Computed values

Compound, System, Method, Remark, Quadrupole coupling eQVzz/h of ²⁷Al [MHz]
alpha-Al2O3, "N_O–C_O complex, charge +1, spin 1, about C1 symmetry, nucleus: Al with 5 O at 1.84 to 2.00 Å and 1 C at 2.14 Å, 2.14 Å from the atom with the most spin", PBEsol on HSE06 geometries, "the ground state is unsure; the sign means little, as η is near 1", 2.72